Simulation summary

- Sn6CSi3 (space group R3m): HSE06 (remark: doubtful: this method may have relaxed the cell to another structure than the given one) average DOS within approximately ±0.2 eV of the Fermi level 0.218 states/eV per atom
- ordered ZrAuGa₀.₅Al₀.₅ (space group P6̄m2): r²SCAN average DOS within approximately ±0.2 eV of the Fermi level 0.735 states/eV per atom, ħω_p (directional average) 3.815 eV, ωp (basal plane) 3.417 eV, unscreened plasma frequency along c 4.508 eV, ρ × λ (directional average) 14.68 10⁻¹⁶ Ω m², bulk resistivity × MFP, basal plane 20.39 10⁻¹⁶ Ω m²
- CaRhAl (space group P6̄2m): GGA-PBEsol average DOS within approximately ±0.2 eV of the Fermi level 0.424 states/eV per atom, G_VRH 34.28 GPa, polycrystalline Young's modulus (Hill) 91.34 GPa, second-order elastic constant C11 127.1 GPa, second-order elastic constant C12 64.52 GPa, second-order elastic constant C13 78.35 GPa
- PtPd5GeSi2 (space group Amm2): SOGGA11 average DOS within approximately ±0.2 eV of the Fermi level 0.215 states/eV per atom
- AuZn₅ (space group P6̄2m), biaxial ε∥ = -1.5%, (0001) plane: r²SCAN average DOS within approximately ±0.2 eV of the Fermi level 0.199 states/eV per atom, E(ε) − E(0) 4.281 meV per atom, mean in-plane stress σ∥ (positive = tensile) -2.764 GPa
- RhCuAl₃ (space group I4mm), using the AgCuAl₃ cell parameters: rev-vdW-DF2 average DOS within approximately ±0.2 eV of the Fermi level 0.372 states/eV per atom
- Ti2VMo2 (space group R-3m): HISS average DOS within approximately ±0.2 eV of the Fermi level 0.750 states/eV per atom, G_VRH 61.96 GPa, polycrystalline Young's modulus (Hill) 168.2 GPa, second-order elastic constant C11 280.9 GPa, second-order elastic constant C12 177.7 GPa, second-order elastic constant C13 136.2 GPa
- TiCo₂Ge (space group Fm3̄m), biaxial ε∥ = +1%, (110) plane: mTASK (remark: doubtful) average DOS within approximately ±0.2 eV of the Fermi level 0.168 states/eV per atom, mean Fermi velocity ⟨vF⟩ 4.926 10⁵ m/s, electron spin polarization in an energy window around EF 99.69 %, largest on-site spin moment 1.356 μB
- Hf2Zr2P (space group P-3m1): HSE06 average DOS within approximately ±0.2 eV of the Fermi level 0.664 states/eV per atom
- BaPtZnGe₂ (space group I4̄m2): r2SCAN+SOC average DOS within approximately ±0.2 eV of the Fermi level 0.399 states/eV per atom
- SrAuO₂ (space group P4/mmm): SCAN average DOS within approximately ±0.2 eV of the Fermi level 0.109 states/eV per atom
- Hf₂PdSi₂ (space group Immm), 1.5 GPa: HSE06 average DOS within approximately ±0.2 eV of the Fermi level 0.397 states/eV per atom
- FeCuAl (space group P4/nmm): r²SCAN average DOS within approximately ±0.2 eV of the Fermi level 0.403 states/eV per atom, electron spin polarization in an energy window around EF -26.03 %, largest on-site spin moment 2.489 μB
- Ga₅N₃P₂ (space group R3m): HISS average DOS within approximately ±0.2 eV of the Fermi level 0.017 states/eV per atom
- NaMnSb (space group P4/nmm): PBEsol+SOC (remark: not the ground state) average DOS within approximately ±0.2 eV of the Fermi level 0.659 states/eV per atom, largest on-site spin moment 3.756 μB, largest single-atom μ_orb (magnitude) 0.050 μB [measured: ordered moment 4.08 μB (PbFCl type, for Mn, extrapolated to 0 K)]
- Ti₃Ge₄Si₂ (space group C222): r²SCAN average DOS within approximately ±0.2 eV of the Fermi level 0.413 states/eV per atom
- AgGeBi (space group P3m1), using the AuGeBi cell parameters: AM05 average DOS within approximately ±0.2 eV of the Fermi level 0.448 states/eV per atom, mean Fermi velocity ⟨vF⟩ 9.706 10⁵ m/s
- Ta₂WRu (space group Fm3̄m): r²SCAN average DOS within approximately ±0.2 eV of the Fermi level 0.289 states/eV per atom, mean Fermi velocity ⟨vF⟩ 4.696 10⁵ m/s
- ordered SnS₀.₅SeTe₀.₅ (space group P3m1): TM average DOS within approximately ±0.2 eV of the Fermi level 0.177 states/eV per atom
- WV₂B₆ (space group P6/mmm): rMGGAC (remark: doubtful: the run may have ended in a false, metastable or unconverged electronic or spin state) average DOS within approximately ±0.2 eV of the Fermi level 0.479 states/eV per atom
- Pd₂CuZn (space group C2/m): r²SCAN average DOS within approximately ±0.2 eV of the Fermi level 0.387 states/eV per atom, mean Fermi velocity ⟨vF⟩ 7.432 10⁵ m/s
- CuFeSe2 (space group P-4m2): LDA+SOC (remark: not the ground state) average DOS within approximately ±0.2 eV of the Fermi level 0.996 states/eV per atom, largest on-site spin moment 2.618 μB, largest single-atom μ_orb (magnitude) 0.080 μB
- Pt (space group Fm3̄m), biaxial ε∥ = +1%, (110) plane: r²SCAN average DOS within approximately ±0.2 eV of the Fermi level 1.746 states/eV per atom, mean Fermi velocity ⟨vF⟩ 4.348 10⁵ m/s, ħω_p (directional average) 8.783 eV, ρ × λ (directional average) 3.667 10⁻¹⁶ Ω m², E(ε) − E(0) 2.694 meV per atom, mean in-plane stress σ∥ (positive = tensile) 2.993 GPa [measured: unstrained Pt (Fm-3m): plasma energy 5.1 eV]
- TiTaNb₂ (space group F4̄3m), using the TiTaW₂ cell parameters: HISS+SOC average DOS within approximately ±0.2 eV of the Fermi level 1.288 states/eV per atom, mean Fermi velocity ⟨vF⟩ 5.041 10⁵ m/s
- YZr5Al4 (space group P4/mmm): r²SCAN (remark: doubtful: the average over energy may be far from the value at the Fermi level itself, and can even change the other way) average DOS within approximately ±0.2 eV of the Fermi level 0.876 states/eV per atom
- LaY2Cu (space group P4/mmm): HSE06 average DOS within approximately ±0.2 eV of the Fermi level 0.948 states/eV per atom, mean Fermi velocity ⟨vF⟩ 3.670 10⁵ m/s
- Mg₂CoSn (space group P6₃/mmc), -1% [112̄0] uniaxial strain: HSE06 average DOS within approximately ±0.2 eV of the Fermi level 0.382 states/eV per atom, E(ε) − E(0) 0.395 meV per atom, uniaxial tensile stress (negative in compression) -0.841 GPa
- LaC8 (space group P6/mmm): HSE06 average DOS within approximately ±0.2 eV of the Fermi level 0.146 states/eV per atom
- IrRh₂Al₃ (space group P4/mmm): WC average DOS within approximately ±0.2 eV of the Fermi level 0.287 states/eV per atom
- InAu₂Sb (space group Pm), -0.75% [010] uniaxial strain: GGA-PBEsol average DOS within approximately ±0.2 eV of the Fermi level 0.393 states/eV per atom, mean Fermi velocity ⟨vF⟩ 9.028 10⁵ m/s, E(ε) − E(0) 0.181 meV per atom, uniaxial tensile stress (negative in compression) -0.319 GPa
- Li3Cu (space group Pmm2): r2SCAN+D4 average DOS within approximately ±0.2 eV of the Fermi level 0.368 states/eV per atom, mean Fermi velocity ⟨vF⟩ 7.675 10⁵ m/s
- Sc₄S (space group R3̄m): HISS average DOS within approximately ±0.2 eV of the Fermi level 1.037 states/eV per atom, second-order elastic constant C11 131.6 GPa, second-order elastic constant C12 45.04 GPa, second-order elastic constant C13 24.82 GPa, second-order elastic constant C33 149.4 GPa, second-order elastic constant C44 4.03 GPa